Computed values

According to DFT-LDA, a substitutional Mo impurity at the Al site ($\mathrm{Mo_{Al}}$) in B20 AlPd (1 in 16) has a density of states within about 0.4 eV of the Fermi level of 0.309 states/eV per atom.
At the SCAN+rVV10 level, La8As4PSe3 [R-3m] shows a density of states within about 0.4 eV of the Fermi level of 0.330 states/eV per atom.
At the r2SCAN+SOC level, orthorhombic WTi$_{2}$Hf$_{3}$ [No. 65] shows a density of states within about 0.4 eV of the Fermi level of 1.359 states/eV per atom.
At the GGA-PBEsol level, a substitutional Mn impurity at the Fe site ($\mathrm{Mn_{Fe}}$) (site 2 of 4) in hexagonal CoFe$_{7}$ [No. 187] (3.57% Mn) (remark: doubtful: it relaxed to a cell whose proportions differ from the given one's by over 8%) shows a density of states within about 0.4 eV of the Fermi level of 1.249 states/eV per atom, a spin polarisation near the Fermi level of 2.76 %, a net spin moment of the cell of 2.516 μB and a largest spin moment on one atom of 1.312 μB.